[transition-state theory on r²SCAN-D4//PBE0-D3(BJ)] gas-phase reaction AlEt3 + HF → AlEt2F + C2H6 (remark: not checked against measurements; the reactants first form a complex; the barrier from the reactants' complex may be much higher): log10 k_eff (s⁻¹) per molecule at 100 Pa co-reactant pressure and 300 °C = 6.5, log10 k_eff (s⁻¹) per molecule at 100 Pa co-reactant pressure and 400 °C = 6.0
[transition-state theory on ωB97M-V//PBE0-D3(BJ)] gas-phase reaction Nb(NtBu)(NEt2)3 + H2 → Nb(NtBu)H(NEt2)2 + HNEt2 (remark: not checked against measurements): log10 k_eff (s⁻¹) per molecule at 100 Pa co-reactant pressure and 200 °C = -9.5, log10 k_eff (s⁻¹) per molecule at 100 Pa co-reactant pressure and 300 °C = -7.3, log10 k_eff (s⁻¹) per molecule at 100 Pa co-reactant pressure and 400 °C = -5.7
[transition-state theory on ωB97M-V//PBE0-D3(BJ)] gas-phase reaction Mo(NMe2)4 + NH3 → Mo(NH2)(NMe2)3 + HNMe2 (remark: not checked against measurements; the barrier from the reactants' complex may be much higher): log10 k_eff (s⁻¹) per molecule at 100 Pa co-reactant pressure and 200 °C = -4.1, log10 k_eff (s⁻¹) per molecule at 100 Pa co-reactant pressure and 300 °C = -3.0, log10 k_eff (s⁻¹) per molecule at 100 Pa co-reactant pressure and 400 °C = -2.2
[transition-state theory on ωB97M-V//PBE0-D3(BJ)] gas-phase reaction SiMe(OMe)3 + HF → SiF(OMe)3 + CH4 (remark: not checked against measurements; the barrier from the reactants' complex may be much higher): log10 k_eff (s⁻¹) per molecule at 100 Pa co-reactant pressure and 200 °C = -12.9, log10 k_eff (s⁻¹) per molecule at 100 Pa co-reactant pressure and 300 °C = -10.3, log10 k_eff (s⁻¹) per molecule at 100 Pa co-reactant pressure and 400 °C = -8.4
[transition-state theory on r²SCAN-D4//PBE0-D3(BJ)] gas-phase reaction Y(OEt)3 + NH3 → Y(NH2)(OEt)2 + EtOH (remark: not checked against measurements; the saddle lies below the separated products; the reactants first form a complex; the barrier from the reactants' complex may be much higher): log10 k_eff (s⁻¹) per molecule at 100 Pa co-reactant pressure and 200 °C = -1.0, log10 k_eff (s⁻¹) per molecule at 100 Pa co-reactant pressure and 300 °C = 0.6, log10 k_eff (s⁻¹) per molecule at 100 Pa co-reactant pressure and 400 °C = 1.7
[transition-state theory on ωB97M(2)//PBE0-D3(BJ)] gas-phase reaction Ge(OtBu)4 + NH3 → Ge(NH2)(OtBu)3 + tBuOH (remark: not checked against measurements; the barrier from the reactants' complex may be much higher): log10 k_eff (s⁻¹) per molecule at 100 Pa co-reactant pressure and 200 °C = -10.8, log10 k_eff (s⁻¹) per molecule at 100 Pa co-reactant pressure and 300 °C = -8.4, log10 k_eff (s⁻¹) per molecule at 100 Pa co-reactant pressure and 400 °C = -6.8
[transition-state theory on ωB97M(2)//PBE0-D3(BJ)] gas-phase reaction SiPh(OMe)3 + H2O → SiPh(OH)(OMe)2 + MeOH (remark: not checked against measurements; the barrier from the reactants' complex may be much higher): log10 k_eff (s⁻¹) per molecule at 100 Pa co-reactant pressure and 200 °C = -9.7, log10 k_eff (s⁻¹) per molecule at 100 Pa co-reactant pressure and 300 °C = -7.8, log10 k_eff (s⁻¹) per molecule at 100 Pa co-reactant pressure and 400 °C = -6.4
[transition-state theory on ωB97M-V//PBE0-D3(BJ)] the gas-phase reaction Mo(OEt)6 + H2O → Mo(OH)(OEt)5 + EtOH (remark: not checked against measurements; the barrier from the reactants' complex may be much higher): log10 k_eff (s⁻¹) per molecule at 100 Pa co-reactant pressure and 200 °C = -5.6, log10 k_eff (s⁻¹) per molecule at 100 Pa co-reactant pressure and 300 °C = -4.3, log10 k_eff (s⁻¹) per molecule at 100 Pa co-reactant pressure and 400 °C = -3.4
[transition-state theory on PBE0-D3(BJ)] the gas-phase reaction Rh(Me-amd)(C2H4)2 + H2 → RhH(C2H4)2 + HMe-amd, Me-amd: N,N'-dimethylacetamidinato (remark: not checked against measurements; the saddle lies below the separated products; oxidative addition wasn't searched): log10 k_eff (s⁻¹) per molecule at 100 Pa co-reactant pressure and 200 °C = -3.7, log10 k_eff (s⁻¹) per molecule at 100 Pa co-reactant pressure and 300 °C = -2.5, log10 k_eff (s⁻¹) per molecule at 100 Pa co-reactant pressure and 400 °C = -1.7
[transition-state theory on ωB97M-V//PBE0-D3(BJ)] the gas-phase reaction SiMe3Cl + HF → SiMe2FCl + CH4 (remark: not checked against measurements; the barrier from the reactants' complex may be much higher): log10 k_eff (s⁻¹) per molecule at 100 Pa co-reactant pressure and 200 °C = -12.0, log10 k_eff (s⁻¹) per molecule at 100 Pa co-reactant pressure and 300 °C = -9.5, log10 k_eff (s⁻¹) per molecule at 100 Pa co-reactant pressure and 400 °C = -7.7
[transition-state theory on ωB97M(2)//PBE0-D3(BJ)] gas-phase reaction TiCp2Cl2 + H2O → TiCpCl2(OH) + CpH (remark: not checked against measurements; the barrier from the reactants' complex may be much higher): log10 k_eff (s⁻¹) per molecule at 100 Pa co-reactant pressure and 200 °C = -10.2, log10 k_eff (s⁻¹) per molecule at 100 Pa co-reactant pressure and 300 °C = -7.9, log10 k_eff (s⁻¹) per molecule at 100 Pa co-reactant pressure and 400 °C = -6.3
[transition-state theory on ωB97M(2)//PBE0-D3(BJ)] gas-phase reaction In(OEt)3 + NH3 → In(NH2)(OEt)2 + EtOH (remark: not checked against measurements; the saddle lies below the separated products; the reactants first form a complex; the barrier from the reactants' complex may be much higher): log10 k_eff (s⁻¹) per molecule at 100 Pa co-reactant pressure and 200 °C = 5.7, log10 k_eff (s⁻¹) per molecule at 100 Pa co-reactant pressure and 300 °C = 5.0, log10 k_eff (s⁻¹) per molecule at 100 Pa co-reactant pressure and 400 °C = 4.6